Simulation summary

We ran r2SCAN molecular dynamics on one impact of a neutral 25 eV Ar atom on (101) face of α-cristobalite SiO2 functionalized with 4.9 Si–H per nm² (normal-incidence trajectory, lateral offset 0.66 Å from H (0.8 Å above top) and 1.16 Å from Si (0.5 Å below top), T = 0 K) (remark: the total energy wasn't well conserved; one trajectory, not a mean) and found that its greatest recoil energy of any of the slab's Si atoms is 3.40 eV, its greatest recoil energy of any of the slab's O atoms is 4.70 eV and its greatest recoil energy of any of the slab's H atoms is 2.31 eV.
We ran r2SCAN molecular dynamics on one impact of a neutral 25 eV Ar atom on β-Si3N4(0001) with 6.0 NH2 and 6.0 NH groups per nm², Cl-substituted at 4.0 NH2 sites per nm² (incident along the normal, aimed at a point 0.1 Å from the highest Si atom, on a line that passes 0.53 Å from H 0.8 Å above the top and 0.93 Å from N at the top, slab at 0 K) (remark: the total energy wasn't well conserved; one trajectory, not a mean) and found that its greatest recoil energy of any of the slab's Si atoms is 1.47 eV, its greatest recoil energy of any of the slab's N atoms is 6.07 eV, its greatest recoil energy of any of the slab's H atoms is 2.16 eV and its greatest recoil energy of any of the slab's Cl atoms is 0.63 eV.